1. amorphous InGaZnO4 of low density (5.24 g/cm³), Ga atom (bonded to 4 O at 1.81 to 1.87 Å) (the lower in coupling of 2 such), defect-free, quenched sample 5: LAK on r²SCAN geometries (remark: such values missed their lab check; a learned potential made the glass) ⁷¹Ga quadrupole coupling C_Q (eQV_zz/h) -5.6 MHz